Simulation summary

At the optB88-vdW level, zinc oxide (ZnO) (uniaxial [1-100] strain of +1%) shows an energy relative to the unstrained cell of 0.423 meV/atom and a uniaxial stress, positive in tension of 1.002 GPa.
According to TPSS, magnesium germanium nitride (MgGeN2) (R3m) (uniaxial [0001] strain of -0.5%) has an energy relative to the unstrained cell of 0.688 meV/atom and a uniaxial stress, positive in tension of -1.443 GPa.
At the DFT-LDA level, CuCd2GaSe4 (I-4) (biaxial ε∥ = -3.6%, (110) plane) shows an energy relative to the unstrained cell of 20.23 meV/atom and a mean in-plane stress, positive in tension of -3.723 GPa.
At the PET-OMat-S (machine-learned potential) level, In2GaAlN4 (P-42m) (biaxial ε∥ = -1%, (001) plane) shows an energy relative to the unstrained cell of 1.735 meV/atom and a mean in-plane stress, positive in tension of -2.075 GPa.
According to r²SCAN, cubic titanium disulfide (biaxial ε∥ = -2.25%, (110) plane) has an energy relative to the unstrained cell of 7.494 meV/atom and a mean in-plane stress, positive in tension of -2.806 GPa.
According to PET-OMat-S (machine-learned potential), MgZn4Se3Te2 (R3m) (+2% biaxial strain parallel to (0001), zero out-of-plane strain) has an energy relative to the unstrained cell of 6.822 meV/atom and a mean in-plane stress, positive in tension of 1.945 GPa.
According to r²SCAN, Rb2MgCdF6 (Fm-3m) (+2.25% biaxial strain parallel to (001), zero out-of-plane strain) has an energy relative to the unstrained cell of 7.535 meV/atom and a mean in-plane stress, positive in tension of 3.345 GPa.
At the PET-OMat-S (machine-learned potential) level, bismuth oxyselenide (Bi2O2Se) (I4/mmm) (+1% [100] uniaxial strain, lateral dimensions fixed) shows an energy relative to the unstrained cell of 0.843 meV/atom and a uniaxial stress, positive in tension of 1.258 GPa.
At the vdW-DF3-opt1 level, indium nitride (InN) (F-43m) (biaxial ε∥ = +2.4%, (001) plane) shows an energy relative to the unstrained cell of 6.437 meV/atom and a mean in-plane stress, positive in tension of 2.808 GPa.
According to r²SCAN, Sr3Sc2O5S (P4/mmm) (biaxial ε∥ = +2.25%, (001) plane) has an energy relative to the unstrained cell of 11.90 meV/atom and a mean in-plane stress, positive in tension of 5.096 GPa.
According to r²SCAN, In2SnBi2 (C2/m) (biaxial ε∥ = +0.5%, (100) plane) has an energy relative to the unstrained cell of 0.299 meV/atom and a mean in-plane stress, positive in tension of 0.286 GPa.
According to GGA-PBEsol, 4H-silver (P63/mmc) (uniaxial [11-20] strain of -2.4%) (remark: doubtful) has an energy relative to the unstrained cell of 3.035 meV/atom.